crystal, symmetry, theory, shear modulus [GPa], Young's modulus [GPa], lab value
Pd3 Se4 Y1, #223, r²SCAN, 21, 58, -
NbAu, Cmme, r²SCAN, 31, 87, -
CdCl2-type nickel(IV) oxide, -, r2SCAN+U, 44, 108, -
ferroelectric LiTaO3, R3c, r2SCAN+rVV10, 95, 233, "shear modulus = 92.02 GPa (trigonal, 298 K, Hill average of measured adiabatic single-crystal elastic constants), Young's modulus = 200 GPa (approximate value)"
Ga3 La3 Ni2, #12, r²SCAN, 29, 75, -
Hg3 S2 Se1, #44, r2SCAN+rVV10, 13, 35, -
HfTa4Re5, P4/mmm, r²SCAN, 137, 353, -
ScV2O6, Cm, r2SCAN+U, 33, 80, -